1. TiNi6Ga (P4/mmm): r²SCAN, from the optical spectrum free-carrier plasma frequency ω$_p$ 3.11 eV
2. MnRhAs (P$\bar{6}$2m): r²SCAN, from the optical spectrum free-carrier plasma frequency ω$_p$ 2.44 eV
3. Pd$_3$Ag$_5$ (Cmmm): r²SCAN+rVV10, from the optical spectrum free-carrier plasma frequency ω$_p$ 6.74 eV
4. Ti$_3$C$_2$Sb (P6$_3$/mmc): r²SCAN, from the optical spectrum free-carrier plasma frequency ω$_p$ 4.62 eV